When the (100) surface of Rh2O3(II)-type In₂O₃ (O-terminated, with In beneath) is calculated with r2SCAN meta-GGA, the surface formation energy is 1.3 J m⁻².
We ran r2SCAN meta-GGA on the (111) surface of ScPt2Sn (Fm-3m) (ending in half a plane of Sn over Pt) and found that its surface formation energy is 1.0 J m⁻².
When the (021) surface of Pu3Co (Cmcm) (ending in Pu over PuCo) is calculated with r2SCAN meta-GGA, the surface formation energy is 1.1 J m⁻².
We ran r2SCAN meta-GGA on the (110) surface of NiP (Cmc2₁) (Ni-terminated, with P beneath) and found that its surface formation energy is 1.2 J m⁻².
When the (001) surface of LaZnIn₅ (P4/mmm) (terminated by a half layer of Zn, with 2 In beneath) is calculated with r2SCAN meta-GGA, the surface formation energy is 0.7 J m⁻².
We ran r2SCAN meta-GGA on the (001) surface of NdRh₂Si₂ (I4/mmm) (terminated by a half layer of Nd, with Si beneath) and found that its surface formation energy is 1.6 J m⁻².
We ran r2SCAN meta-GGA on the (001) surface of Sr₃Fe₂O₈ (C2/m) (Sr-terminated, with 2 O beneath) and found that its surface formation energy is 0.7 J m⁻².
When the (101̄1) surface of YIr₃ (R3̄m) (terminated by a half layer of Y, with Ir beneath) is calculated with r2SCAN meta-GGA, the surface formation energy is 2.1 J m⁻².
We ran r2SCAN meta-GGA on the (103) surface of Sr3Fe2O7 (I4/mmm) (ending in half a plane of FeO over half a plane of Sr, O, half a plane of FeO and O) and found that its surface formation energy is 1.5 J m⁻².
When the (110) surface of HfTi₃N₄ (Pm3̄m) (terminated by a half layer of Ti₂N₂, with HfTiN₂ beneath) is calculated with r2SCAN meta-GGA, the surface formation energy is 2.2 J m⁻².
We ran r2SCAN meta-GGA on the (103) surface of Ni₂Pt₃Zn (P4/mmm) (Ni₂Pt₃Zn-terminated, with Ni₂Pt₃Zn beneath) and found that its surface formation energy is 1.6 J m⁻².
When the (001) surface of Ag₂ZnP₂O₇ (P4₂/mnm) (terminated by a half layer of Ag, with 7 O beneath) is calculated with r2SCAN meta-GGA, the surface formation energy is 0.4 J m⁻².
When the (001) surface of PtP₂O₆ (Pmna) (terminated by a half layer of O, with 2 O and PtP₂ beneath) is calculated with r2SCAN meta-GGA, the surface formation energy is 1.0 J m⁻².
We ran r2SCAN meta-GGA on the (001) surface of YAu₂GaAl (P4/nmm) (terminated by a half layer of Au, with Ga beneath) and found that its surface formation energy is 1.1 J m⁻².
When the (112) surface of CuAu-ordered Ga₂SbAs (Ga₂SbAs-terminated, with Ga₂SbAs beneath) is calculated with r2SCAN+rVV10, the surface formation energy is 0.7 J m⁻².
We ran r2SCAN meta-GGA on the (110) surface of Ti₃Ge (I4̄) (Ti-terminated, with Ti and TiGe beneath) and found that its surface formation energy is 1.8 J m⁻².